Calculated properties

RbAgTe in P6₃/mmc, no. 194
functional: r2SCAN+rVV10
rms displacement along one axis at 0 K (Rb): 0.054 Å
rms displacement along one axis at 0 K (Ag): 0.049 Å
rms displacement along one axis at 0 K (Te): 0.044 Å

Ag₂GaAlO₄ in P3̄m1, no. 164
functional: r2SCAN meta-GGA
rms displacement along one axis at 0 K (Ag): 0.038 Å
rms displacement along one axis at 0 K (Ga): 0.035 Å
rms displacement along one axis at 0 K (Al): 0.043 Å
rms displacement along one axis at 0 K (O): 0.050 Å

Mg₃₀NiFeO₃₂ in P4/mmm, no. 123
functional: r2SCAN+U
rms displacement along one axis at 0 K (Mg): 0.047 Å
rms displacement along one axis at 0 K (Ni): 0.037 Å
rms displacement along one axis at 0 K (Fe): 0.038 Å
rms displacement along one axis at 0 K (O): 0.051 Å

NaPrTe₂ in Fd3̄m, no. 227
functional: r2SCAN+rVV10
rms displacement along one axis at 0 K (Na): 0.078 Å
rms displacement along one axis at 0 K (Pr): 0.040 Å
rms displacement along one axis at 0 K (Te): 0.041 Å

Sr₂AgPtO₆ in P2₁/c, no. 14
functional: r2SCAN meta-GGA
rms displacement along one axis at 0 K (Ag): 0.036 Å
rms displacement along one axis at 0 K (Sr): 0.042 Å
rms displacement along one axis at 0 K (Pt): 0.028 Å
rms displacement along one axis at 0 K (O): 0.062 Å

PtIn6Si2O9 in Fm-3m
functional: r2SCAN meta-GGA
rms displacement along one axis at 0 K (Pt): 0.027 Å
rms displacement along one axis at 0 K (In): 0.036 Å
rms displacement along one axis at 0 K (Si): 0.040 Å
rms displacement along one axis at 0 K (O): 0.057 Å

tetragonal BiOI in P4/nmm
functional: r2SCAN+rVV10
rms displacement along one axis at 0 K (Bi): 0.034 Å
rms displacement along one axis at 0 K (O): 0.058 Å
rms displacement along one axis at 0 K (I): 0.043 Å

NaH₂AsO₄·H₂O in P2₁/m, no. 11
functional: r2SCAN+rVV10
rms displacement along one axis at 0 K (Na): 0.070 Å
rms displacement along one axis at 0 K (H): 0.133 Å
rms displacement along one axis at 0 K (As): 0.042 Å
rms displacement along one axis at 0 K (O): 0.069 Å